Q: What does r2SCAN+rVV10 give for the reaction O-H* + ZrCp(NMe2)3 → O-Zr(C5H5)(NMe2)2* + HNMe2 (ZrCp(NMe2)3 = (cyclopentadienyl)tris(dimethylamido)zirconium) at a full inhibitor layer of butanethiol (bound by BuSH + OH* → C4H9S* + H2O; 3.3 per nm²) on amorphous HfO2 film surface with an areal OH density of 6.7/nm² (1.19 nm² cell) (remark: not checked against measurements; a surface atom is drawn up, over an unknown barrier; one patch of a glass that a learned potential made)?
A: The final-state energy with products adsorbed, relative to reactants at infinite separation is -0.18 eV and the reaction energy from the separated reactants to the separated products is 0.17 eV.